Calculated properties

Mg2HfZr3N6 (C2); DFT-PBEsol; V/N 11.3 A^3/atom
C5Si2 (Pna21); DFT-PBEsol; V/N 15.8 A^3/atom